Simulation summary

Within HSE06-D3(BJ)//r2SCAN+rVV10, the reaction Al* + 3 F* + iPrOH(g) → Al vacancy + AlF2(OiPr)(g) + HF(g) at a top Al atom (originally bonded to 6 F) on α-AlF3(01-12) at its sixfold site (1.92 nm² cell) (remark: r2SCAN+rVV10 missed its lab check on which materials etch) is found to have an overall reaction energy, normalized per atom removed of 5.73 eV. Within rev-vdW-DF2//r2SCAN+rVV10, the reaction Ga* + 3 F* + 3 NH3(g) → Ga vacancy + Ga(NH2)3(g) + 3 HF(g) at a top Ga atom (originally bonded to 5 F) on five-coordinate site of GaF₃(011̄2) (2.01 nm² cell) (remark: r2SCAN+rVV10 missed its lab check on which materials etch) is found to have an overall reaction energy, normalized per atom removed of 5.08 eV. The reaction Zr* + 4 F* + 2 CH3COOH(g) → Zr vacancy + ZrF2(CH3COO)2(g) + 2 HF(g) at a top Zr atom (originally bonded to 6 F; already out on the surface, 6.4 Å from its lattice site) on fluorinated m-ZrO₂(1̄11), F areal density 18.0 × 10¹⁴ cm⁻² (in a rebuilt form of the surface, 1.33 nm² cell) was studied in RPBE//r2SCAN+rVV10 (remark: r2SCAN+rVV10 missed its lab check on which materials etch; the surface has many rebuilt forms, and lower ones may exist; the surface is metastable, as it has a lower form), where its overall reaction energy, normalized per atom removed equals 1.59 eV. The etch reaction LaCl3(s) + N2H4(g) → LaCl3(N2H4)(g) of LaCl₃ bulk [P63/m] was studied in ωB97M-V//r2SCAN+rVV10 (remark: only r2SCAN+rVV10 has a lab check's verdict), where its overall reaction energy, normalized per atom removed equals 2.49 eV.